[PBEsol] H_i in an a-Al2O3 stack between TiN(001) electrodes with 5.2 O/nm² in excess, 2.5 angstrom from the electrode's outer atomic plane at interface no. 1, 8.6×10¹³ per square centimetre (remark: one site in one model; its own relaxation would lower it; not checked against measurements): defect formation energy, E_F set by the metal electrode, μ from the total energy of the H2 molecule = -0.48 eV
[rev-vdW-DF2] Si(100)-(2×1)-H phase with all dimers doubly occupied as H–Si–Si–H, band of the Si-H stretch of SiH bonded to three Si (2 modes per cell) at the reacting site after the step Si-H* + Si(nPr)Cl3 → Si-Si(nPr)Cl2* + HCl, A_cell = 1.2 nm² (remark: not checked against measurements; the product may have lower forms): out-of-plane IR intensity per cell = 19 km/mol
[scalar-relativistic MP2] isolated neutral Ge–Ag diatomic system, lowest-lying state found, classical elastic scattering, repulsive part of the interaction, vs. relative kinetic energy (remark: not checked against measurements): transport cross section at 100 eV = 4.40 Å², transport cross section at 300 eV = 2.87 Å²
[optB88-vdW//rev-vdW-DF2] the reaction CFC(O)O* → CC(O)O* + F* on Ir(111) (remark: not checked against measurements): reaction energy for separately adsorbed reactants and products = -0.02 eV
[r²SCAN+rVV10 on rescaled rev-vdW-DF2 geometries] Al_Ni antisite 4.3 Å below the Al-terminated NiAl(100) surface (remark: the same calculation in rev-vdW-DF2 missed its lab check on pure metals; the clean slab may be magnetic): E_f(Al_Ni) vs. solid Al and FM bulk Ni = 1.77 eV
[PBE0-D3(BJ)/SMD//B3LYP-D4 with no outer waters] aqueous conversion of [Ti(H3SiO4)(OH)3(H2O)2] (distorted octahedral, singlet, ligand bound by 1 O, protonated at O ×3) to [Ti(H3SiO4)(OH)3] (tetrahedral, singlet, ligand bound by 1 O, protonated at O ×3), balanced by liquid water; ligand, in any protonation state: silicate (remark: not checked against measurements): standard Gibbs free energy change at 25 °C = -12.8 kJ/mol
[r²SCAN with half a core hole] amorphous In-Zn oxide (In:Zn = 1:3), random O atom, defect-free (remark: such values missed their lab check; a learned potential made the glass): centroid of the O K-edge X-ray absorption spectrum from 528 to 548 eV, broadened by 1 eV, aligned to the experimental peak of ZnO and averaged over the 6 O sites coordinated by 2 In and 2 Zn = 538.64 eV, centroid of the O K-edge X-ray absorption spectrum from 528 to 548 eV, broadened by 1 eV, aligned to the experimental peak of ZnO and averaged over the 3 O sites coordinated by 3 In and 1 Zn = 538.38 eV, centroid of the O K-edge X-ray absorption spectrum from 528 to 548 eV, broadened by 1 eV, aligned to the experimental peak of ZnO and averaged over the 11 O sites coordinated by 1 In and 3 Zn = 538.74 eV, O K-edge XAS centroid (528–548 eV, 1 eV broadening, calibrated to the measured ZnO peak, averaged over the 6 O sites bonded to 4 Zn) = 538.87 eV
[PBEsol ΔSCF on r²SCAN+rVV10 geometries] α-cristobalite SiO2(101) surface with 4.9 single silanol groups per nm², C atom (in a molecule with no bond to the surface; bonded to 2 H and 2 C; one of 2 alike) of intact adsorbed BuNH2, at a coverage of 0.61/nm² (remark: not checked against measurements): core-level C 1s binding-energy shift (relative to C bonded to 2 H and 2 C in gaseous BuNH2, 1.52 and 1.52 Å from its heavy neighbours) = -0.40 eV